Simulation summary

(110)-oriented Hf1 Rh2 Y1 surface (P4/mmm), Hf1 Rh2 Y1-terminated, with Hf1 Rh2 Y1 beneath | r2SCAN | surface energy 1.40 J/m^2
MgSiP2 (Pna21), (010) surface, ending in P over MgSi | r2SCAN | surface energy 0.83 J/m^2
SrCoGe2O6 (C2/c), (010) surface, ending in 2 O over Sr | r²SCAN+U | surface energy 0.83 J/m^2
(011)-oriented Al6 Co1 Fe5 surface (P2/m), terminated by half a layer of Co, with Al beneath | r2SCAN | surface energy 2.27 J/m^2
(001)-oriented F4 Fe1 Sn1 surface (P-1), Sn-terminated, with 2 F beneath | r²SCAN+U | surface energy 0.20 J/m^2
(10-10)-oriented Ge2 Ni3 Sr1 surface (P63/mmc), terminated by half a layer of SrNi, with NiGe beneath | r2SCAN | surface energy 1.56 J/m^2
(011)-oriented C6H4AgN5 surface (P-1), H-terminated, with CH, CH, C and CN beneath | r²SCAN+rVV10 | surface energy 0.13 J/m^2
(110)-oriented Pt surface (Fm-3m), terminated by half a layer of Pt, with Pt beneath | r2SCAN | surface energy 1.90 J/m^2 [observed: Pt (Fm-3m): mean surface energy 2.28 J/m² (at the melting point)]